Computed values

[DFT (r2SCAN)] ordered In0.5Al0.5N (Pna2_1, no. 33), (1 0 0) surface plane: surface energy = 1.85 J/m2
[DFT (r2SCAN)] NbMn2 Laves phase, (21-30) surface plane: surface energy = 2.38 J/m2
[r2SCAN+rVV10] AgInTeSe (I2_12_12_1, no. 24), (0 1 1) surface plane (remark: perhaps lowered by a distortion): surface energy = 0.40 J/m2
[DFT (r2SCAN)] ScF3 (Pm-3m), (110) surface: surface energy = 0.82 J/m2
[DFT (r2SCAN)] ordered Sr0.5Ca0.5CO3 (Pmc2_1, no. 26), (0 0 1) surface plane (remark: may be polar): surface energy = 0.90 J/m2
[DFT (r2SCAN)] spinel magnesium cobaltite, (1 0 0) surface plane, non-spin-polarized: surface energy = 1.59 J/m2
[DFT (r2SCAN)] strontium iridium niobium oxide Sr2IrNbO6 (C2/m, no. 12), (1 1 0) surface plane: surface energy = 1.56 J/m2
[r2SCAN+D4] C12N2Br2F8 (P2_1/c, no. 14), (2 0 -1) surface plane: surface energy = 0.10 J/m2